Calculated properties

Compound	Case	Functional	Remark	Result
initially bare amorphous Al2O3, after adsorbing 5.4 HF per nm²	1.11 nm² cell	r2SCAN+rVV10	a rebuilt layer, which a real surface needn't reach; one patch of a glass that a learned potential made; the slab may be too thin	mean QTAIM (Bader) atomic charge in the starting surface, surface Al subsequently bonded to 1 added F 2.57 e; Q_Bader (mean, after modification) of surface Al bonded to 1 added F 2.60 e; average initial length of the Al–O back bonds left unbroken by the modification, for surface Al atoms that bond to 1 added F 1.778 Å; post-modification average Al–O back-bond distance (unbroken bonds) at surface Al sites with 1 added F 1.802 Å
Si(111):H, one H on each top Si atom, after substituting Cl for 0.9 H per nm²	cell area 1.15 nm²	r2SCAN+rVV10	-	mean QTAIM (Bader) atomic charge in the starting surface, surface Si subsequently bonded to 1 added Cl 0.67 e; Q_Bader (mean, after modification) of surface Si bonded to 1 added Cl 0.56 e; ⟨d(Si–Si)⟩ of the intact back bonds before modification for surface Si bonded to 1 of the added Cl atoms 2.346 Å; mean bond distance from surface Si carrying 1 added Cl to its back-bonded Si neighbors, intact bonds, after modification 2.345 Å
Al(111) slab, initially bare, with O surface coverage of 7.3 atoms per square nanometre	cell area 0.83 nm²	r2SCAN+rVV10	-	mean QTAIM (Bader) atomic charge in the starting surface, surface Al subsequently bonded to 1 added O 0.01 e; Q_Bader (mean, after modification) of surface Al bonded to 1 added O 0.64 e; ⟨d(Al–Al)⟩ of the intact back bonds before modification for surface Al bonded to 1 of the added O atoms 2.833 Å; mean bond distance from surface Al carrying 1 added O to its back-bonded Al neighbors, intact bonds, after modification 2.809 Å
a-Si3N4 with mixed NH2/NH termination (restructured, HCl uptake of 0.9 molecules nm⁻²)	cell area 1.16 nm²	r2SCAN+rVV10	a rebuilt layer, which a real surface needn't reach; one patch of a glass that a learned potential made	mean QTAIM (Bader) atomic charge in the starting surface, surface N subsequently bonded to 1 added H -1.98 e; Q_Bader (mean, after modification) of surface N bonded to 1 added H -1.54 e; average initial length of the N–Si back bonds left unbroken by the modification, for surface N atoms that bond to 1 added H 1.741 Å; post-modification average N–Si back-bond distance (unbroken bonds) at surface N sites with 1 added H 1.745 Å